Simulation summary

With rev-vdW-DF2, we obtain for V2NbB6 in P6/mmm, no. 191 a N(E) within ~0.2 eV of EF of 0.428 states/eV per atom.